Calculated properties

Formula	Symmetry	Functional	Formation energy [eV/atom]
copper nickel indium sulfide (Cu2NiInS4)	I-42m	r²SCAN	-0.50
barium silver antimonide (Ba2AgSb3)	Fmmm	r²SCAN+rVV10	-0.82
AuSb2As	Cm	r²SCAN	0.00
potassium copper silver arsenide (K4CuAgAs2)	C2/m	r²SCAN+rVV10	-0.47
rubidium indium oxide (RbInO)	C2/m	r²SCAN+rVV10	-1.27
Gd5O4(SeO3)2Cl3	C2/m	r²SCAN	-2.78
Sr3ZnPtO6	R-3c	r²SCAN	-2.25
Mn-Pt-Cu compound MnPt4Cu3	I4/mmm	r²SCAN	-0.33
calcium lanthanum indium carbide (CaLa2InC)	P4/mmm	r²SCAN	-0.37
CaYbGe2N4	I-4	r²SCAN	-0.78
potassium gold bismuth antimonide (K4Au2BiSb)	Amm2	r²SCAN+rVV10	-0.54
Ba8NSe3S3	R-3m	r²SCAN+rVV10	-2.02
Zr-Ga-Al compound ZrGaAl2	I4/mmm	r²SCAN	-0.52
ordered Nd2Zr1.5Ti0.5O7	R-3m	r²SCAN	-3.70
RbKBe2Cl6	C2/c	r²SCAN+rVV10	-1.94
Mg-Rh-Zn compound Mg3RhZn8	R3m	r²SCAN	-0.21